{"compound": "Ti2Ni2GeSi", "space_group": "P-4m2", "method": "r2SCAN", "formation enthalpy [eV/atom]": -0.78}
{"compound": "manganese gallium tin nitride MnGa2SnN4", "space_group": "I-42m", "method": "HSE06", "formation enthalpy [eV/atom]": -0.28}
{"compound": "intermetallic ScZrPd6", "space_group": "Fm-3m", "system": "(111) face", "method": "r2SCAN", "specific surface energy [J m-2]": 1.81}
{"compound": "lithium copper aluminum silicide Li2CuAlSi2", "space_group": "P-4m2", "method": "r2SCAN", "rigidity modulus [GPa]": 33, "Young modulus [GPa]": 85}
{"compound": "potassium copper oxide KCu3O2", "space_group": "I4_1/acd", "method": "r2SCAN+U", "ρ_calc [g/cm^3]": 4.28, "formation energy with respect to competing phases [meV/atom]": 27}
{"compound": "neodymium chromium oxide NdCr19O48", "space_group": "R3", "system": "temperature: 300", "method": "Boltzmann equation in r2SCAN+U", "remark": "without scattering by spins", "average lattice thermal conductivity at 300 K from the Boltzmann transport equation with r2SCAN+U [W m⁻¹ K⁻¹]": 1.02, "smallest principal value of the lattice thermal conductivity tensor at 300 K from the Boltzmann transport equation with r²SCAN+U [W m⁻¹ K⁻¹]": 0.91, "ratio of maximum to minimum directional lattice thermal conductivity at 300 K from the Boltzmann transport equation with r2SCAN+U": 1.18}
{"compound": "zinc gallium telluride Zn9Ga4Te11", "space_group": "Cm", "method": "r2SCAN", "volume per atom [Å³/atom]": 28.6}
{"compound": "zinc arsenide ZnAs2", "space_group": "Pna2_1", "system": "(110) face", "method": "r2SCAN", "specific surface energy [J m-2]": 0.59}